Simulation summary

LAK run on Sr4SO3 in Pm-3m (remark: doubtful: it includes the strain energy of another functional's geometry) finished: formation energy = -2.7 eV/atom
DFT-HSE06 run on ordered Mg₀.₅Hg₀.₅S in P4̄m2, (001) in-plane biaxial strain of +1% finished: computed band gap = 2.1 eV
PET-OMAD-S (machine-learned potential) run on NbTaVC₂ in R3m finished: shear modulus (Hill average) = 111.0 GPa, Young's modulus (Hill average) = 286.9 GPa, elastic constant C11 = 417.6 GPa, elastic constant C12 = 118.3 GPa, elastic constant C13 = 152.6 GPa, elastic constant C33 = 388.6 GPa
DFT-PBEsol run on diamond (C), at 8 GPa finished: bulk modulus = 480 GPa [expt.: C (cubic, Fd-3m) at ambient pressure: bulk modulus 442 GPa (298 K)]
DFT-r2SCAN run on TiHfCN in P4/mmm finished: formation energy = -1.5 eV/atom
PET-OMat-S (machine-learned potential) run on B32 LiCd finished: volume = 19 Å³/atom
PET-OMat-S (machine-learned potential) run on Ga₃BAs₄ in P4̄3m finished: volume = 21 Å³/atom
PBEsol+SOC run on antifluorite Li₂Te in Fm3̄m finished: hole mass (harmonic mean over directions) = 0.405 m_e
DFT-r2SCAN run on ZnSe in F-43m, on the lattice of ZnS finished: hole mass (harmonic mean over directions) = 0.290 m_e [expt.: unstrained ZnSe (phase not stated): hole mass 0.6 m_e (300 K, zincblende and wurtzite not distinguished)]
DFT-PBEsol run on Nb₂MoCN₂ in P3m1 finished: elastic constant C33 = 805.2 GPa, elastic constant C44 = 236.2 GPa, Drude plasma energy (mean over directions) = 2.370 eV, Drude plasma energy (in the basal plane) = 2.675 eV, Drude plasma energy (along c) = 1.594 eV, resistivity times mean free path, ρλ (mean over directions) = 28.23 10⁻¹⁶ Ω m²
DFT-PBEsol run on rutile GeO2 in P42/mnm, at 3 GPa finished: computed band gap = 1.7 eV [expt.: GeO2 (rutile, P42/mnm) at ambient pressure: band gap 4.68 eV]
DFT-r2SCAN run on cubic Li₃Bi in Fm3̄m finished: volume = 19 Å³/atom